β-CuCNS (R3m, #160); DFT-HSE06; electron effective mass m* 0.51 m0
Al₂SeS (P2₁/m, #11); r2SCAN+D3(BJ) (remark: doubtful); electron effective mass m* 0.45 m0
Hf₄ZrS₆Se₄ (P3m1, #156), under 2 GPa; DFT-r2SCAN; electron effective mass m* 0.58 m0
CaVAsO₆ (P312, #149); DFT-PBEsol; electron effective mass m* 0.94 m0
Sn₂GeZnSe₄ (Pm, #6); r2SCAN+rVV10; electron effective mass m* 0.41 m0
CaHfNb₂O₈ (I4̄m2, #119); rSCAN; electron effective mass m* 0.83 m0
Cu₂SiSe₃ (P2₁/c, #14); DFT-r2SCAN; electron effective mass m* 0.17 m0
LiSr₂AuO₄ (P4/mmm, #123), biaxially strained by +2% in the (001) plane, cell otherwise fixed; TASK; electron effective mass m* 1.43 m0
C₄H₈N₂O₂Se (P1̄, #2), +1.5% strain applied along the [010] axis; rVV10 (remark: doubtful); electron effective mass m* 3.48 m0
CuGa₂PS₂ (I4̄m2, #119), +4.5% [001] uniaxial strain, lateral dimensions fixed; TM; electron effective mass m* 0.14 m0
MoCl₆ (P3̄1m, #162), under 0.5 GPa; rev-vdW-DF2; electron effective mass m* 0.83 m0
Mg₃ZnSe₃Te (Pm, #6); DFT-r2SCAN; electron effective mass m* 0.19 m0
ScInN₂ (P3m1, #156); DFT-PBEsol; electron effective mass m* 0.19 m0
Rb₈SeSTe₂ (P2/m, #10); DFT-PBEsol; electron effective mass m* 0.31 m0
Ba₃As₂Sb (P6̄2m, #189); DFT-r2SCAN; electron effective mass m* 0.28 m0
NaTaO2 (P63/mmc); DFT-PBEsol; electron effective mass m* 3.08 m0
Li2TaO3 (C2/m), C2/m order; DFT (LDA) (remark: doubtful: the gap is so narrow that the bands may be inverted); electron effective mass m* 1.44 m0
Li3Y3Pd2PtSi3 (Imm2); AM05; electron effective mass m* 0.68 m0
Mg₂Cd₂S₃Se (R3̄m, #166); DFT-PBEsol (remark: doubtful); electron effective mass m* 0.23 m0
zinc hexafluorogermanate (P3̄1c, #163); DFT (LDA); electron effective mass m* 0.50 m0
magnesium hafnate (P4mm, #99); LDA+U; electron effective mass m* 0.39 m0
selenium (C222₁, #20), -3% [010] uniaxial strain, lateral dimensions fixed; HSE12; electron effective mass m* 0.59 m0
Ag2TiS3 (Cmc21); MS-B86bl; electron effective mass m* 0.91 m0
Na2SnCl6 (Fm-3m); BLYP; electron effective mass m* 0.48 m0
Sn₂SeTe, 2D sheet, biaxially strained in plane by +1%; DFT (LDA); electron effective mass m* 0.17 m0
C₆H₂B₂Cl₂O₄ (P1̄, #2), under 4 GPa; vdW-DF2; electron effective mass m* 1.52 m0
ZrSn3S8 (P3m1); r2SCAN+D3(BJ); electron effective mass m* 0.56 m0
ZrTiNi₂Si₂ (R3m, #160); DFT-PBEsol; electron effective mass m* 0.75 m0
C₆H₆N₄O₂ (P1̄, #2), under 6 GPa; r2SCAN+D3(BJ)-ATM (remark: doubtful: the cell isn't fully relaxed); electron effective mass m* 1.98 m0
C22H18O2 (P-1), at 1 GPa; DFT (LDA) (remark: doubtful); electron effective mass m* 6.70 m0
Ga2Hf2O7 (C2/m); DFT-PBEsol; electron effective mass m* 0.41 m0
Sn₃Pt₂S₇Se₃ (P3m1, #156); r2SCAN+D3(BJ); electron effective mass m* 0.51 m0